{"formula": "Sc₃Zn₃C", "sg": "Fd3̄m, No. 227", "xc": "r2SCAN", "CIE L*": 75, "redness (a*)": 4, "CIE b*": 3, "chroma C*": 5}
{"formula": "ZnIn5", "sg": "P-6m2", "xc": "r2SCAN", "CIE L*": 97, "redness (a*)": 0.00, "CIE b*": 0.00, "chroma C*": 0.00}